LAK on r2SCAN geometries run on InGaZnO4 (R3m) doped with niobium to 7.7×10²⁰ atoms/cm³ (6.25% of the gallium sites), periodically doped crystal, Ga and Zn segregated by layer, neutral dopants in a C_s configuration, cell held at the pristine r2SCAN size and shape, no spin-orbit interaction (remark: not checked against measurements; another form is close in energy, and other methods may prefer it) finished: Fermi velocity relative to that of the undoped band, corrected for supercell zone folding = 0.97, unfolded spectral weight at the Fermi level = 97 %, proportion of the band's wavefunction weight on Nb sites at E = E_F = 1.1 %, replaced-atom character of the undoped band at the Fermi surface = 1.0 %
r2SCAN run on In2O3 (Ia-3) with W on 3.12% of the In sites (9.5×10²⁰ cm⁻³), periodic array of neutral dopants, site beside 6 O, at the undoped r2SCAN lattice, site symmetry 2, no spin-orbit coupling (remark: not checked against measurements; another form is close in energy, and other methods may prefer it) finished: Fermi velocity relative to that of the undoped band, corrected for supercell zone folding = 0.93, unfolded spectral weight at the Fermi level = 90 %, proportion of the band's wavefunction weight on W sites at E = E_F = 4.3 %, replaced-atom character of the undoped band at the Fermi surface = 1.7 %